PBE predicts that Be2Hg3Zn3S8 (space group P3m1) has an E_f of -0.50 eV per atom.

optB88-vdW gives Mn2HgCdS4 (space group P3m1) (remark: not the ground state; doubtful: the gap is so narrow that the bands may be crossed or inverted) a calculated band gap of 0.10 eV.

r²SCAN+D3(BJ) gives LiSe2NbO7 (space group Cmcm) (remark: doubtful) an electron band mass of 1.44 m0.

PBE+U gives Fe2MnSr2O6 (space group C2/m) an average volume per atom of 14.2 Å³ per atom.

LDA predicts that TiVSi4 (space group Amm2) has a near-Fermi-level density of states (DOS, window half-width ≈ 0.2 eV) of 0.497 states/eV per atom.

PBEsol gives Fe4N (space group P-43m) a magnetic moment per atom of 1.66 μB per atom. Experiment gives Fe4N (Pm-3m) a saturation moment per atom of 1.8 μB.

PBEsol predicts that Li6O2ClBr (space group P4/mmm) (+2% biaxial strain in the (001) plane, other dimensions held) has a strain-induced change in total energy of 3.565 meV/atom and an average in-plane stress (tensile positive) of 2.345 GPa.

PBEsol predicts that spinel Ga2ZnO4 (+1% uniaxial strain parallel to [111]) has a strain-induced change in total energy of 0.736 meV/atom and a uniaxial stress (tension positive) of 2.836 GPa.